H1 N1 Th1 (0001) surface (R-3m, no. 166)
functional: r2SCAN meta-GGA
E_surf: 0.49 J m⁻²